Computed values

| compound | system | functional | remark | result |
|---|---|---|---|---|
| Pmc21 MgZnO₂ doped with 2.6×10^21 cm^-3 Cl on O sites (6.25% substitution) | ordered alloy, periodic array of neutral dopants, site beside 2 Mg and 2 Zn, at the undoped r2SCAN lattice, site symmetry m, no spin-orbit coupling | LAK on r2SCAN geometries | the same calculation in HSE06 missed its lab check; another form is close in energy, and other methods may prefer it | theoretical doped-minus-undoped band gap difference using the host-like band edges 0.184 eV |
| zircon-type ZrSiO₄ | V_{O}-Al_{Si} pair, in its lowest form at each charge | hybrid DFT (HSE06) | the supercell may bias an open shell's anisotropy; not checked against measurements | ε(+1/0) − E_VBM at ΔV/V = -1.5% (hydrostatic) 3.907 eV; ε(+1/0) − E_VBM at ΔV/V = +1.5% (hydrostatic) 3.979 eV; (+1/0) charge transition level above the VBM at -2% biaxial strain in the (001) plane 3.846 eV; (+1/0) charge transition level above the VBM at +2% biaxial strain in the (001) plane 4.022 eV; CTL (+1/0) from the valence band edge at -1% strain, [100] uniaxial loading, most favourable orientation 3.988 eV; CTL (+1/0) from the valence band edge at +1% strain, [100] uniaxial loading, most favourable orientation 4.032 eV |
| dissociation of adsorbed SiF₂I₂ into adsorbed SiF₂I and I on the Co/Si-terminated CoSi₂(110) surface | - | rev-vdW-DF2 | - | Si-I bond length in the transition state (breaking bond) 2.54 angstrom; magnitude of the TS imaginary frequency with the slab atoms held fixed 74 cm-1; net atomic Bader charges summed over the adsorbate in the transition state 0.01 e; ZPE correction to E_a,fwd -0.01 eV |
| Pd solute at the (112̄2)[11̄00] symmetrical tilt grain boundary in hcp Ru | substituting on the most compressed Ru site, one solute atom per 0.95 nm² | DFT (r2SCAN) | this method missed its lab check | dopant or impurity segregation energy, bulk Ru substitutional site as zero (negative if trapped) -0.06 eV |
| a-SiO₂/a-InGaZnO₄ stack | O atom (bonded to 1 Ga at 1.92 Å, 2 Zn at 2.09 to 2.12 Å and 1 In at 2.17 Å; 2.8 Å from the defect's centre; 4.4 Å into the amorphous InGaZnO4 from the interface) at an O vacancy (charge 0; 2.2 Å into the amorphous InGaZnO4 from the interface) in a stack | PBEsol ΔSCF on HSE06 geometries | atoms' shifts narrowly missed their lab check; one small model of the interface | ΔE_B(O 1s) referenced to the average line position inside the a-InGaZnO₄ layer without the defect 0.29 eV; O 1s binding energy shift due to initial-state effects, relative to the line averaged over the interior of the amorphous InGaZnO₄ before the defect is introduced 0.48 eV; O 1s final-state shift, referenced to the mean peak position in the interior of the pristine amorphous InGaZnO₄ -0.19 eV |
| normal Hf-O bond near the interface of a-HfO₂ on a-SiO₂ | 0.9 Å into the amorphous HfO2 from interface 2, total charge 0, reaction: Hf-O + H2 → Hf-H + H-O | HISS | one path at one site in one model; the bonds that change differ from those named; not checked against measurements | forward barrier height 1.42 eV; reverse reaction barrier 0.57 eV; reaction energy (negative = exothermic) 0.84 eV |
| aqueous oxidation of the Si-H bond of Si(GeH₃)₃-H (a SiGe cluster model) by H₂O₂ with F⁻ | 3 further explicit waters, etchant at 1 mol/L, its parts already together, an alternative to the lowest path found, multistep oxidation | r2SCAN-D4/SMD//B3LYP-D4 | this method missed its lab check | Gibbs free energy barrier at 25 °C (largest rise from the reactants or any preceding minimum) 83.4 kJ mol⁻¹ |
| periclase (magnesium oxide) | Hᵢ-Sc_{Mg} pair, charge +1, spin 1/2, about C3v symmetry, nucleus: Mg with 6 O at 2.06 to 2.14 Å, 3.62 Å from the atom with the most spin, mean of 6 alike | DD-PBE0 on HSE06 geometries | this charge is never the stable one; the isotropic part lacks core polarization | isotropic hyperfine constant a(²⁵Mg) -0.62 MHz; ²⁵Mg axial hyperfine parameter b (A∥ = a + 2b) -0.14 MHz |